First-principles data

## MgCu6Zn6 in P6/mmm, (10-11) surface, 3.8 Å film
DFT-PBEsol results
γ_surf: 1.38 J m-2

## In3Ga2AsSb4 in Cm
DFT-HSE06 results
remark: doubtful: it includes the strain energy of another functional's geometry
formation energy: -0.25 eV/atom